Task: estimate the optB88-vdW//rev-vdW-DF2 result for Ru(dmpd)2 adsorbed on Ru(10-15) precovered with 5.9 NH per nm² (1.69 nm² cell, dmpd: 2,4-dimethylpentadienyl) (remark: the same calculation in rev-vdW-DF2 missed its lab check on clean surfaces; the layer rearranges into a higher form than its reference, and a lower one may exist; an adsorbed state may be short-lived; the search may have missed a lower arrangement of the layer).
Answer: ΔΔE_ads vs. clean surface (positive = weaker binding) 2.70 eV

Q: What does optB88-vdW//rev-vdW-DF2 give for Al(CH3)3 adsorbed on Rh(111) precovered with 1.3 acac per nm² (1.57 nm² cell, acac: acetylacetonate) (remark: the same calculation in rev-vdW-DF2 missed its lab check on clean surfaces; the clean surface's cell may differ in width)?
A: The ΔΔE_ads vs. clean surface (positive = weaker binding) is 0.02 eV.